When a (100) film of NiCu (about 8 Å thick ({111} on the underlying cubic axes)) is calculated with DFT-PBEsol, the unit-cell parameter a is 2.475 Å, the lattice parameter b is 4.308 Å, the mean nearest-neighbour distance is 2.430 Å and the thickness d from the bottommost to the topmost atom is 6.151 Å.
When AuCu2AsSeS3 [Cm] is calculated with DFT-PBE, the V/N is 21.0 Å3/atom.
When Ta3WMo2 [Amm2] is calculated with DFT-PBE, the DOS within ~0.4 eV of EF is 0.693 states/eV per atom.
When the (11-20) surface of TiCrC2 [R-3m] (5.9 Å film) is calculated with DFT-PBEsol (remark: doubtful), the surface energy γ is 3.11 J m-2.
When a neutral vacant Si site (VSi) in silica [Fddd] (36-atom cell) is calculated with r²SCAN+D3(BJ), the M_tot per cell is 4 μ_B and the maximum local spin moment is 0.863 μ_B.
When a neutral P-on-As antisite (PAs) in ordered Ga0.75Al0.25P0.75As0.25 [R3m] (32-atom cell, from the pure elements) is calculated with revPBE (remark: doubtful: it includes the strain energy of another functional's geometry), the E_f is -0.37 eV.
When sodium cuprate(III) [C2/m] is calculated with DFT-PBE (remark: doubtful), the calculated E_gap (HOMO-LUMO) is 0.592 eV.
When a sheet of graphite (carbon) [P63/mmc] (1 layer) is calculated with DFT (LDA), the energy of cleavage is 0.14 J m-2.
We ran DFT-PBEsol on the neutral H interstitial (H_i) in Ba2LaCu2TaO8 [P4/mmm] (28-atom cell) and found that its maximum host-atom displacement is 0.143 Å.
When ordered GaP0.5Sb0.5 (11-20) [R-3m] (3.7 Å film) is calculated with RPBE+D3, the calculated energy band gap is 0.00 eV.
When the (100) surface of TaNb3N4 [Imm2] (7.4 Å film) is calculated with BLYP (remark: doubtful: it includes the strain energy of another functional's geometry), the surface energy γ is 1.93 J m-2.
We ran DFT (r2SCAN) on Ti2IrNiSi2 (100) [Pmn21] (5.6 Å film) and found that its calculated energy band gap is 0.00 eV.
When a neutral vacant O site (VO) (site 1 of 2) in Sr2TiMnO6 [I4/m] (40-atom cell, from the pure elements) is calculated with DFT (LDA), the E_f is 4.05 eV.
We ran PBE+rVV10L on a neutral vacant Ti site (VTi) in ZrTi2N3 [P-3m1] (24-atom cell, from the pure elements) (remark: doubtful: it includes the strain energy of another functional's geometry) and found that its E_f is 3.79 eV.
When the (11-20) surface of WAlN2 [P3m1] (5.9 Å film) is calculated with DFT-PBEsol, the surface energy γ is 1.52 J m-2.
When B2NP (11-20) [R3m] (7.3 Å film) is calculated with revPBE (remark: doubtful: it includes the strain energy of another functional's geometry), the surface energy γ is 0.41 J m-2.